First-principles data

Formula	Space group	Theory	Mean atomic volume [Å3/atom]
LaZrSbO₆	P312	r2SCAN meta-GGA	14.5
Sr₅ZrTi₄O₁₅	R-3m	r2SCAN meta-GGA	12.4